HSE06 hybrid DFT predicts that Au substituting for Mg in Mg2C3 [C2/m] (1 in 16) (remark: doubtful: it includes the strain energy of another functional's geometry) has a substitution energy E_sub of 3.6 eV.